DFT results

OFR2 gives the point defect V_Se^0 in cubic CsLiSeO4 in F-43m (56-atom supercell, elemental reference states) (remark: doubtful: it includes the strain energy of another functional's geometry) a formation enthalpy of 9.92 eV. r2SCAN+rVV10 gives the point defect v_S^0 (next to 2 Mo and 1 V) in a sheet of VMoNbS6 (27-atom supercell, elemental reference states) a formation enthalpy of 2.76 eV. r²SCAN gives the point defect V_Ta^0 in tetragonal Ti2TaGe2 in P4/mbm (30-atom supercell, elemental reference states) a formation enthalpy of 2.88 eV. LDA predicts that the point defect Ca_Sr^0 in orthorhombic SrCaAuSi3 in Fmmm (24-atom supercell, elemental reference states) (remark: doubtful: it includes the strain energy of another functional's geometry) has a formation enthalpy of 0.14 eV. BEEF-vdW predicts that the point defect Li_i^0 in trigonal Ba3Mn2WO9 in P-3m1 (30-atom supercell, elemental reference states) (remark: doubtful: it includes the strain energy of another functional's geometry) has a formation enthalpy of 0.80 eV. HSE06 predicts that the point defect Si_Ni^0 in Mg2Ni3Si Laves phase (24-atom supercell, elemental reference states) (remark: doubtful: it includes the strain energy of another functional's geometry) has a formation enthalpy of 0.40 eV. r²SCAN predicts that a neutral La vacancy in La2Pd6Zn in P-3m1 (27-atom cell, from the pure elements) has a formation enthalpy of 5.14 eV. LDA predicts that the point defect V_Bi^0 (site 1 of 4) in trigonal Bi4Sb2Se3Te6 in P3m1 (45-atom supercell, elemental reference states) (remark: doubtful: it includes the strain energy of another functional's geometry) has a formation enthalpy of 2.97 eV.